Task: estimate the hybrid DFT (HSE06) result for interstitial Ti in AlSb (space group F-43m).
Answer: nearest-neighbor Ti-Al distance (charge state +2) 2.79 Å and nearest-neighbor Ti-Al distance (charge state +1) 2.75 Å

Task: estimate the hybrid DFT (HSE06) result for Ti at an interstitial site (Ti_i) in aluminum arsenide (AlAs).
Answer: nearest-neighbor Ti-Al distance (charge state +2) 2.65 Å and nearest-neighbor Ti-Al distance (charge state +1) 2.61 Å